{"formula": "α-cristobalite SiO2(101) with 4.9 single Si-OH groups per nm²", "case": "reaction Mg-O-H* + Hf(NMe2)4 → Mg-O-Hf(NMe2)3* + HNMe2 (next cycle's ligand exchange; following O-H* + MgCp2 → O-Mg(C5H5)* + CpH and then O-Mg(C5H5)* + H2O → O-Mg(OH)* + CpH; the grafted Mg is bonded to two O and one OH of the surface), in-plane supercell area 1.63 nm²", "xc": "r²SCAN+rVV10", "remark": "the reference surface relaxed to a lower form", "d(H–N) at the TS (bond formed) [Å]": 1.41, "d(Hf–O) at the TS (bond formed) [Å]": 2.15, "R(O-H) in the transition-state geometry, bond broken [Å]": 1.13, "R(Hf-N) in the transition-state geometry, bond broken [Å]": 2.21, "lower bound on the imaginary frequency of the transition state [cm-1]": 790}